{"formula": "the reaction SiHCl* → SiCl* + H* on Mo(321)", "xc": "rev-vdW-DF2", "remark": "this method missed its lab check", "activation barrier from the adsorbed reactant [eV]": 0.04}